a shorted capacitor of polar (Pca21) Hf0.5Zr0.5O2 (001) between O-ended IrO2(100) electrodes, 8 cation planes thick, ordered alloy, rutile IrO2 strained to fit the film, abrupt single-domain model, polarization counted from cubic fluorite, with 1 O added for each outermost cation at its top interface, polarized away from the top interface | r²SCAN+rVV10 (remark: not checked against measurements; the film became distorted at an interface; the reference film became distorted at an interface; includes any change in the interface's reconstruction) | uncorrected oxygen incorporation energy at the stoichiometric interface with respect to O2 at 0 K 0.58 eV per O added